{"compound": "Sr₂Al₃Ge", "space_group": "R3̄m", "method": "r²SCAN", "density [g/cc]": 3.970, "average nearest-neighbor distance ⟨dNN⟩ [angstrom]": 3.028, "lattice parameter a [angstrom]": 5.689, "c [angstrom]": 14.72, "mean distance d_avg of the 6 nearest atoms from the Ge site [angstrom]": 2.952}
{"compound": "Nb₃Mo₃AlSn", "space_group": "R3", "method": "PET-OMAD-S (machine-learned potential)", "ΔEf [eV/atom]": -0.17}
{"compound": "Ca₂Pt₃Ag", "space_group": "R3̄m", "system": "cell parameters taken from Ca₂Pt₃Cu", "method": "r²SCAN", "electrical resistivity at 300 K [μΩ cm]": 20.5}
{"compound": "KCu₂NbS₄", "space_group": "Ama2", "method": "r²SCAN", "ΔEf [eV/atom]": -1.02}
{"compound": "Pb₂Sn₂HgSe₅", "space_group": "Cm", "method": "HSE", "electron effective mass [mₑ]": 0.24}
{"compound": "La₂InSi", "space_group": "P4/mmm", "system": "cell parameters taken from La₂InGa", "method": "v2-sregTM", "remark": "doubtful", "average Fermi velocity [10⁵ m/s]": 2.819}
{"compound": "Mo₂Si₃C₅", "space_group": "R3m", "system": "+2% (0001) biaxial strain", "method": "GGA-PBEsol", "DOS near EF (about ±0.2 eV) [states/eV per atom]": 0.345, "total energy per atom referenced to zero strain [meV atom⁻¹]": 11.76, "avg. in-plane stress (+ = tension) [GPa]": 8.172}
{"compound": "Hf₃MoW₂N₆", "space_group": "R32", "method": "r2SCAN+SOC", "calculated energy gap [eV]": 0.00}